First-principles data

When BaMgAu2Ga in I-4m2 is calculated with HSE06, the DOS near EF (about ±0.4 eV) is 0.443 states/eV per atom.
We ran vdW-DF-cx on the neutral V(Zr) defect (site 3 of 3) in trigonal ZrTaC2 in No. 156 (36-atom cell) and found that its DOS near EF (about ±0.4 eV) is 0.271 states/eV per atom.
When the neutral C(i) defect in tetragonal WCr2PtN in No. 123 (40-atom cell) is calculated with r²SCAN, the DOS near EF (about ±0.4 eV) is 0.716 states/eV per atom, the M_tot per cell is 0.008 Bohr magnetons and the max. atomic spin moment ms is 2.237 Bohr magnetons.
When the Zr(Ti) defect in tetragonal Ti2PdZn in No. 139 (1 in 18) is calculated with r²SCAN, the DOS near EF (about ±0.4 eV) is 1.079 states/eV per atom.
When the Pd(Rh) defect (14-fold site) in rhombohedral Sc3RhPt3 in No. 148 (1 in 4) is calculated with HSE12s, the DOS near EF (about ±0.4 eV) is 0.384 states/eV per atom.
When Ba2PtSi in Amm2 is calculated with mBEEF, the DOS near EF (about ±0.4 eV) is 0.551 states/eV per atom.
When the N(C) defect in hexagonal Zr4RuAlC2 in No. 187 (1 in 8) is calculated with r²SCAN+SOC, the DOS near EF (about ±0.4 eV) is 0.509 states/eV per atom.
We ran r²SCAN on the Bi(Sc) defect in tetragonal Sc4ZrN4 in No. 87 (1 in 16) and found that its DOS near EF (about ±0.4 eV) is 0.348 states/eV per atom.